Computed values

DFT-HSE06 run on monoclinic CsHSb (C2/m) finished: electron effective mass m* = 0.46 m0
DFT-r2SCAN run on Ti3Ge (Pm-3n) (remark: without LO-TO splitting) finished: maximum zone-center phonon frequency (no LO-TO splitting) = 351 cm^-1
HSE03 run on Ti3Ga2 (P4/mbm) finished: atomic volume = 16.2 Å3/atom
B3PW91 run on orthorhombic Mg5Se4Te (Immm), (100) biaxial strain, ε = +2% finished: computed direct band gap = 1.919 eV
DFT-r2SCAN run on orthorhombic hafnium zirconium molybdenum silicide (HfZr3Mo2Si4) (Amm2), (001) biaxial strain, ε = +2% finished: distance from silicon to the furthest atom in its first coordination sphere = 2.841 Å, lattice strain Δd/d_0 of the (001) planes = -1.237 %
r2SCAN+D3(BJ) run on trigonal zinc bismuth sulfide (ZnBi2S4) (P-3m1) finished: atomic volume = 26.1 Å3/atom
MACE-MPA-0 (machine-learned potential) run on Mg2FeH6 (Fm-3m), +6.75% shear strain between [110] and [001] finished: strain energy E_s = 6.543 meV per atom, shear stress τ = 4.326 GPa
ωB97X run on triclinic Ag2CuO4P (P1), uniaxial strain ε = -0.8% along [001] finished: computed direct band gap = 7.134 eV
MVS run on CoPd5 (P-6m2), +0.8% biaxial strain in the (0001) plane finished: computed energy gap = 0.00 eV
DFT-r2SCAN run on tetragonal NbPt3 intermetallic (I4/mmm) finished: unit-cell edge length a = 3.941 Å, unit-cell parameter c = 8.066 Å, volumetric mass density = 17.98 g/cm^3, mean nearest-neighbour distance = 2.787 Å, shortest Pt–neighbor distance in the first coordination shell = 2.787 Å, distance from platinum to the furthest atom in its first coordination sphere = 2.819 Å
DFT-HSE06 run on monoclinic Sc2SiTe5Y3 (C2/m), (010) biaxial strain, ε = +0.8% finished: atomic volume = 29.8 Å3/atom
DFT (LDA) run on tetragonal Mg5NiIn intermetallic (P4/mmm) (remark: doubtful: it includes the strain energy of another functional's geometry) finished: formation energy from the elements = -0.10 eV/atom
DFT-r2SCAN run on tetragonal strontium iron iridium germanide (Sr2FeIr4Ge3) (P-4m2), at the lattice parameters of Ca2FeIr4Ge3 finished: N(E) within ~0.2 eV of E_F = 0.482 states/eV per atom, spin polarization near the Fermi level = -30.66 %, largest single-site spin moment (m_max) = 3.176 μB
GW (G0W0 from PBE) run on hexagonal barium strontium oxide (BaSrO2) (P-6m2) finished: computed energy gap = 4.01 eV
DFT-r2SCAN run on InBiS2 (C2/m) (remark: doubtful: it includes the strain energy of another functional's geometry) finished: formation energy from the elements = -0.54 eV/atom
DFT-r2SCAN run on Mo3NbAl2N2 (P3m1) finished: atomic volume = 13.1 Å3/atom
rev-vdW-DF2 run on Sb4S3Te3 (Cm) finished: electron effective mass m* = 0.28 m0
DFT-HSE06 run on rhombohedral lithium gallium oxide (LiGaO2) (R-3m) finished: volumetric mass density = 4.194 g/cm^3, mean nearest-neighbour distance = 1.818 Å, unit-cell edge length a = 2.990 Å, unit-cell parameter c = 16.68 Å, mean distance between the lithium site and the 2 closest atoms = 1.755 Å [experimental value: LiGaO2 (orthorhombic, Pna21): density 4.175 g/cm³]
PET-OMat-S (machine-learned potential) run on hexagonal sodium palladium antimonide (NaPdSb) (P6_3/mmc) (remark: without LO-TO splitting) finished: maximum zone-center phonon frequency (no LO-TO splitting) = 231 cm^-1
PBE+U run on orthorhombic gadolinium aluminum phosphide (Gd3AlP3) (Cmce) finished: unit-cell edge length a = 17.57 Å, b = 5.945 Å, unit-cell parameter c = 11.94 Å
DFT-PBEsol run on HfPd6Ag (Amm2) (remark: doubtful: it relaxed to a cell whose proportions differ from the given one's by over 8%) finished: formation energy from the elements = -0.47 eV/atom
PET-OMAD-S (machine-learned potential) run on tetragonal zirconium vanadium silicide (Zr2VSi2) (P4/mbm) finished: bulk modulus K = 144 GPa
PET-OMAD-S (machine-learned potential) run on orthorhombic TiPt3Ag2 intermetallic (Cmmm) finished: G_VRH = 70.15 GPa, Young's modulus E in the Hill approximation = 187.0 GPa, Voigt-Reuss-Hill Poisson ratio ν_VRH = 0.333, longitudinal wave velocity of the polycrystalline aggregate = 4.276 km/s, v_t (polycrystal) = 2.142 km/s, Debye characteristic temperature from elastic data = 287.7 K
PET-OMat-S (machine-learned potential) run on Co2GaGe (Fm-3m) finished: atomic volume = 12.2 Å3/atom
DFT-PBEsol run on monoclinic Ge3Mo2Ni2Si (Pm) finished: atomic volume = 14.5 Å3/atom
RPA@r2SCAN run on rhombohedral AlB3P4 (R3m) finished: formation energy from the elements = -0.36 eV/atom
OFR2 run on tetragonal gold tin antimonide (Au4SnSb) (P4mm) finished: N(E) within ~0.2 eV of E_F = 0.297 states/eV per atom
rev-vdW-DF2 run on trigonal HfS4Se6Sn4 (P3m1), (0001) biaxial strain, ε = -1% finished: threshold energy for strong absorption (10 per micrometer) = 1.685 eV, R at 589 nm = 38.87 %, RI at 589 nm = 3.993, k (589 nm) = 1.096, RI at 193 nm = 1.493, k (193 nm) = 2.427
DFT-HSE06 run on rhombohedral rhodium iron nickel oxide (RhFeNi2O6) (R3), ordered, space group R3, 100% unlike pairs (remark: doubtful: the run may have ended in a false, metastable or unconverged electronic or spin state) finished: largest single-site spin moment (m_max) = 4.094 μB
DFT-PBEsol run on tetragonal cesium indium selenide (CsInSe) (P4/nmm) finished: lowest q = 0 optical phonon frequency ν_opt (minus sign if imaginary) = -54.60 cm^-1, threshold energy for strong absorption (10 per micrometer) = 1.839 eV, R at 589 nm = 33.06 %, RI at 589 nm = 3.585, k (589 nm) = 0.633, RI at 193 nm = 1.178
HSE06+D3(BJ) run on monoclinic Se2SnTe2Zr (P2/m) finished: atomic volume = 27.4 Å3/atom
DFT-r2SCAN run on monoclinic indium niobium bromide (In2NbBr6) (C2/m) finished: N(E) within ~0.2 eV of E_F = 1.045 states/eV per atom